DFT results

| crystal | space group | functional | result |
|---|---|---|---|
| cubic niobium dioxide (NbO₂) | No. 225 | DFT (LDA) | density of states within about 0.2 eV of the Fermi energy 1.101 states/eV per atom; average Fermi velocity 2.033 10⁵ m/s; E − E_rutile 158.3 meV per atom |
| rhombohedral ordered AlP₀.₃₇₅As₀.₆₂₅ | No. 160 | DFT-PBEsol | mean atomic volume 22.0 Å³ per atom |